r2SCAN + Boltzmann transport predicts that CaF2-type PtGa₂ (remark: this method missed its lab check) has an intrinsic (phonon-limited) resistivity ρ at 295 K of 10.7 μΩ-cm, an intrinsic (phonon-limited) resistivity ρ at 373 K of 13.7 μΩ-cm and an intrinsic (phonon-limited) resistivity ρ at 673 K of 24.8 μΩ-cm.
CCSD(T)-corrected RPA+rSE//r2SCAN+rVV10 predicts that AlCl₃ on the 2×1 Si(100) surface, each dimer half OH- and half H-terminated, with the OH ends all on one side of the row (associative (non-dissociative) adsorption at 0.85 nm⁻²) (remark: not checked against measurements; counts from the monomer, though the vapour can be largely dimers) has an energy of adsorption, negative when adsorption is favorable of -1.98 eV.
r2SCAN meta-GGA predicts that Ta impurity at the (112̄3) symmetric tilt boundary with [11̄00] tilt axis in hexagonal close-packed Ru (Γ = 1/0.83 atoms/nm²) (remark: this method missed its lab check) has a segregation energy at the preferred site with respect to the substitutional position in bulk Ru (negative = exothermic) of -0.85 eV.
harmonic transition-state theory on r2SCAN+rVV10//rev-vdW-DF2 gives the reaction C2H5* → C2H4* + H* on Si-terminated ZrSi2(021) (axes c < a < b) (remark: the same calculation in rev-vdW-DF2 missed its lab check on barriers) a log₁₀ of the forward rate constant kf (s⁻¹) at 200 °C of -3.7, a log₁₀ of the forward rate constant kf (s⁻¹) at 300 °C of -0.8, a log₁₀ of the forward rate constant kf (s⁻¹) at 400 °C of 1.2 and a log10 of the reverse reaction rate per site in s⁻¹ at unit coverages and 300 °C of 0.6.
r2SCAN+rVV10 gives a polar o-phase (Pca21) HfO₂ (111) film with 5 layers of metal ions and vacuum on both sides (polar direction c, 45 Å² surface cell with 2 F⁻ attached to the positive face and 2 O exchanged for F on the negative face) (remark: not checked against measurements; the k-mesh can miss a band edge) an electron affinity E_vac − EC (bulk EC, surface with positive bound polarization charge) of 1.55 eV and an electron affinity from the bulk CBM at the negative polar surface of 1.50 eV.
HSE06 hybrid DFT predicts that wurtzite GaN co-doped with Zn (25% of cation sites) and Mo (8.33% of cation sites) (σ = 0, monodomain, single SQS configuration, Ga₃₂Zn₁₂Mo₄N₄₈) (remark: the same calculation in r2SCAN+rVV10 missed its lab check) has a 33 component of the piezoelectric strain tensor d of 2.7 pm/V, a 31 component of the piezoelectric strain tensor d of -1.2 pm/V, a 15 component of the piezoelectric strain tensor d of -2.2 pm/V and a d33,f of a substrate-clamped film along the c axis of 1.99 pm/V.
harmonic transition-state theory on r2SCAN+rVV10//rev-vdW-DF2 predicts that the reaction MoHCl4* → MoCl4* + H* on Mo(110) (remark: the same calculation in rev-vdW-DF2 missed its lab check on barriers; the saddle is mainly another motion than the bond's breaking) has a log₁₀ of the forward rate constant kf (s⁻¹) at 200 °C of 7.0, a log₁₀ of the forward rate constant kf (s⁻¹) at 300 °C of 7.9, a log₁₀ of the forward rate constant kf (s⁻¹) at 400 °C of 8.5 and a log10 of the reverse reaction rate per site in s⁻¹ at unit coverages and 300 °C of -2.2.
r2SCAN meta-GGA predicts that LiHg₃ (space group P6₃/mmc) (r2SCAN lattice parameters and atomic positions) has a ⟨vF⟩ of 11.6 ×10⁵ m/s.
B3LYP-D4/C-PCM predicts that aqueous-phase scission of the indium–nitrogen bond in In(OH)₂(H₂O)-NH₂ (a molecular model for InN) by the OH⁻ ion (3 more waters included explicitly, 1 mol dm⁻³ etchant, proceeds by hydrolysis) (remark: this method missed its lab check; the metal has fewer neighbors than in many solids, so may react far more easily than its film; the metal may hold too few waters; ωB97M-V's barriers on metals are below measured ones) has a ΔG at 25 °C from the lower to the upper of the two points defining the ωB97M-V barrier of 26.7 kJ/mol.
r2SCAN-D4/SMD//B3LYP-D4 with 12 explicit outer waters gives ligand substitution in aqueous medium ([WO(C₆H₄O₂)(OH)₂(H₂O)] + C₆H₆O₂ ⇄ [WO(C₆H₄O₂)(C₆H₅O₂)(OH)] + 2 H₂O) (ligand, in any protonation state: catecholate) (remark: not checked against measurements, and ωB97M-V/SMD's mean absolute error on binding constants is 1.8 log units) a log10 equilibrium constant (25 °C) of 0.6.
optB88-vdW//rev-vdW-DF2 gives the reaction SiF* → F* + Si* on Si-terminated NbSi₂(101̄2) (remark: the same calculation in rev-vdW-DF2 missed its lab check; the surface itself rearranges) an activation energy from the adsorbed reactant of 1.23 eV.
ωB97M-V//ωB97X-D3(BJ) predicts that the gas-phase dissociation Ge(OH)(dmamp)⁻ (rearranged) → Ge(dmamp) + OH⁻ (dmamp: 1-dimethylamino-2-methyl-2-propoxo) (remark: not checked against measurements; the ion is at best metastable; a dipole-bound anion wouldn't show in this basis) has a dissociation energy (T = 0 K) of 2.42 eV.
DD-r2SCAN predicts that a nitrogen substitutional (NGe) in Ge (spin state with total moment 0 μB for defect charge +1 and 1 μB for defect charge 0) (remark: such values missed their lab check) has a photoluminescence linewidth at 0 K for recombination of a conduction-band electron with the defect in charge state +1 of 0.05 eV and a full width at half maximum of the emission band at 0 K for hole capture at charge 0 of 0.06 eV.
transition-state theory on rev-vdW-DF2//r2SCAN+rVV10 gives the reaction [C2H6N]* + AlMe2(OiPr) → Me* + [C2H6N]AlMe(OiPr) (AlMe2(OiPr) = isopropoxodimethylaluminium) at a full inhibitor layer of bis(dimethylamino)dimethylsilane (bound by SiMe2(NMe2)2 → SiC4H12N* + C2H6N*; 1.3 per nm²) on pristine W(110) (1.48 nm² supercell, gas pressure 10 Pa) (remark: not checked against measurements; from a constrained structure, not a true saddle; the separated products may be too high; the top may be a constrained point on the way into the layer; with estimated vibrations) a log10 of the net turnover frequency in s⁻¹ at 150 °C, neglecting competing reactions of -12.5, a log10 of the net turnover frequency in s⁻¹ at 250 °C, neglecting competing reactions of -10.4 and a log10 of the net turnover frequency in s⁻¹ at 350 °C, neglecting competing reactions of -8.9.
ωB97M-V//ωB97X-D3(BJ) gives the gas-phase fragmentation reaction [Mo(C₄H₆)(CO)₄]⁺ → [CO]⁺ + Mo(C₄H₆)(CO)₃ (ligand: butadiene) (remark: not checked against measurements; far from the other functionals) a dissociation energy (T = 0 K) of 8.31 eV.
transition-state theory on optB88-vdW//r2SCAN+rVV10 gives the reaction Ru(dmbd)(CO)3 → RuC9H10O3(NH2)* (in which the surface's Si-N bond parts, with what it took from the surface in brackets; Ru(dmbd)(CO)3 = tricarbonyl(2,3-dimethylbutadiene)ruthenium) at a full inhibitor layer of acetic acid (bound by AcOH + NH2* → C2H3O2* + NH3; 4.3 per nm²), less one molecule per cell, on amorphous Si₃N₄ with 4.3×10¹⁴ cm⁻² NH₂ and 4.3×10¹⁴ cm⁻² NH (1.16 nm² supercell, gas pressure 10 Pa) (remark: not checked against measurements; an unconfirmed saddle; its edge-sharing tetrahedra may be unusually reactive; one patch of a glass that a learned potential made; the slab has a lower form; with estimated vibrations) an Ea(from adsorbed state, 250 °C) in the Arrhenius rate law of 1.73 eV, a log10 of the surface reaction rate constant relative to the adsorbed state, k in s⁻¹, T = 250 °C of -5.2, a log10 of the back-reaction rate constant in s⁻¹ at 250 °C of -1.6 and a log10 of the reaction probability per surface collision at 250 °C of -15.6.
PBE0-D3(BJ)//ωB97X-D3(BJ) predicts that the gas-phase dissociative electron attachment e⁻ + AlCl2(NEt2) → AlCl(NEt2)⁻ + Cl (remark: not checked against measurements) has a reaction threshold energy from thermochemistry at 0 K of 3.31 eV.
ωB97M-V/SMD//B3LYP-D4 with no outer waters predicts that aqueous [Ti(H3SiO4)(OH)2(H2O)3]⁺ (distorted octahedral, singlet, ligand bound by 1 O, protonated at O ×3; ligand, in any protonation state: silicate) has an orbital energy of the HOMO of -11.292 eV, an ε_LUMO (orbital may be diffuse) of 0.129 eV, an implicit-solvent free energy of solvation of -412.6 kJ/mol and a dipole moment about the center of mass of 18.39 D.
PBE0-D3(BJ)//ωB97X-D3(BJ) gives the gas-phase ion-pair formation e⁻ + BCl2(OiPr) → BCl(OiPr)⁺ + Cl⁻ + e⁻ (remark: not checked against measurements) a reaction threshold energy from thermochemistry at 0 K of 7.91 eV.
ωB97M-V//ωB97X-D3(BJ) gives gaseous LaBr3 (name: lanthanum tribromide) a La 5d weight in the excess-electron MO of the relaxed anion of 56 %, a La 6s weight in the excess-electron MO of the relaxed anion of 39 %, a contribution from outside the free atoms' occupied shells to the extra electron's orbital in the optimised anion of 5 % and a root-mean-square radius of the excess electron's orbital at the optimized anion geometry of 2.2 Å.
ωB97M-V/SMD//B3LYP-D4 gives the first intermediate in the aqueous cleavage of the Si-N bond of Si(NHSiH3)2F-NHSiH3 (a cluster model of silicon nitride) by water (helped by ethylenediamine) (3 further explicit waters, etchant at 1 mol/L, associative path; at this point: adduct) a WBI of the Si–N bond to the leaving group of 0.75, an IAO charge on the central Si atom of 1.77 e, a net atomic charge of the leaving N from IAO population analysis of -1.18 e and a Si–O Wiberg index for the newly created bond of 0.43.
ωB97M-V//r2SCAN+rVV10 gives the ligand transfer F* + SiCl4 → Cl* + SiFCl3, which hands Cl to a top Hf atom (originally bonded to 6 F) on amorphous HfOF2 (1.39 nm² cell) (remark: not checked against measurements; one site of one small amorphous model) an adsorption energy before reaction (negative if bound) of -0.71 eV, an energy change of reaction, separated reactants to products after desorption of -0.16 eV, a reaction energy with products still adsorbed, relative to the separated reactants of -0.57 eV, an energy of the desorbed gaseous product relative to its adsorbed state of 0.41 eV and a reaction energy from the separated reactants to the separated products, in the surface's lowest form found of -0.27 eV.
RPBE//rev-vdW-DF2 gives SiH₃F* → SiH₂F* + H* on the Si-terminated NiSi₂(111) surface an activation energy from the adsorbed reactant of 0.87 eV and an Ea,app (from the gas-phase reactant) of 0.96 eV.
r2SCAN meta-GGA gives a Mo atom (bonded to 1 O at 2.22 Å, 10 Mo at 2.66 to 3.30 Å and 1 Si at 2.97 Å; in the electrode's outer plane) in a stack of amorphous SiO2 between Mo(110) electrodes with 1.8 more O per nm² (remark: one small model of the interface; the stack has a lower, rebuilt form) a Bader partial charge q of molybdenum (ground state) of 0.31 e.